Calculated properties

| formula | case | functional | remark | result |
|---|---|---|---|---|
| α-cristobalite SiO2(101) with 4.9 single silanols per nm² | etch step (*CH2)Si(CH3)3 + HCl(g) → *CH3 + SiCl(CH3)3(g) (HCl breaking the last Si-C back bond), 1.63 nm² cell | transition-state theory on HSE06-D3(BJ)//r²SCAN+rVV10 | r2SCAN+rVV10 missed its lab check on barriers | log10 reaction rate (s⁻¹ per free site, from gas, 1 Torr, 25 °C) -11.8; log10 reaction rate (s⁻¹ per free site, from gas, 1 Torr, 250 °C) -5.8; log10 reaction rate (s⁻¹ per free site, from gas, 1 Torr, 600 °C) -2.6; base-10 logarithm of the first-order rate constant in s⁻¹ for reaction of the adsorbed reactant at 25 °C -6.4; base-10 logarithm of the first-order rate constant in s⁻¹ for reaction of the adsorbed reactant at 250 °C 1.6; base-10 logarithm of the first-order rate constant in s⁻¹ for reaction of the adsorbed reactant at 600 °C 5.9 |
| (2×1)-reconstructed Ge(100) surface with one OH/H pair on every dimer and all OH on the same side of the row | etch step (*Ge)2(*GeH)Ge(OH) + H2O(g) → (*Ge)(*GeH)Ge(OH)2 + *GeH (H2O breaking the Ge-Ge back bond), the Ge atom with initial neighbours O 1.80 Å, Ge 2.44 Å, Ge 2.45 Å, Ge 2.52 Å, cleaving its 2.45 Å bond, 1.28 nm² slab cell | transition-state theory on r²SCAN+rVV10 | this method missed its lab check on barriers | log10 reaction rate (s⁻¹ per free site, from gas, 1 Torr, 250 °C) -5.9; log10 reaction rate (s⁻¹ per free site, from gas, 1 Torr, 600 °C) -2.5; base-10 logarithm of the first-order rate constant in s⁻¹ for reaction of the adsorbed reactant at 25 °C -12.8; base-10 logarithm of the first-order rate constant in s⁻¹ for reaction of the adsorbed reactant at 250 °C -2.1; base-10 logarithm of the first-order rate constant in s⁻¹ for reaction of the adsorbed reactant at 600 °C 3.7 |
| β-Si3N4(0001) at surface densities of 6.0 F nm⁻² and 6.0 NH nm⁻² | etch step (*N)SiF3 + H(g) → *N• + SiHF3(g) (H• breaking the last Si-N back bond, from the Si side; once the site has reacted with 2 HF), periodic slab with a lateral area of 1.50 nm² | transition-state theory on r²SCAN+rVV10 | this method missed its lab check on barriers; a lower path may exist; semilocal DFT tends to lower or remove radicals' barriers | log10 reaction rate (s⁻¹ per free site, from gas, 1 Torr, 25 °C) -8.8; log10 reaction rate (s⁻¹ per free site, from gas, 1 Torr, 250 °C) -3.0; log10 reaction rate (s⁻¹ per free site, from gas, 1 Torr, 600 °C) 0.0 |
| Si(100)-(2×1), with one H on each dimer atom | reaction Si-H* + VOCl3 → Si-VOCl2* + HCl (ligand exchange on a hydrogen-ended surface), 1.18 nm² cell | transition-state theory on r²SCAN+rVV10 | not checked against measurements | base-10 logarithm of the per-site rate (s⁻¹, per free site) of barrier crossing from the gas at 1 Torr and 100 °C -12.1; base-10 logarithm of the per-site rate (s⁻¹, per free site) of barrier crossing from the gas at 1 Torr and 200 °C -9.2; base-10 logarithm of the per-site rate (s⁻¹, per free site) of barrier crossing from the gas at 1 Torr and 300 °C -7.3; base-10 logarithm of the per-site rate (s⁻¹, per free site) of barrier crossing from the gas at 1 Torr and 400 °C -5.9; log₁₀ of the first-order rate constant for reaction from the adsorbed state, in s⁻¹, at 100 °C -5.0; log₁₀ of the first-order rate constant for reaction from the adsorbed state, in s⁻¹, at 200 °C -1.3 |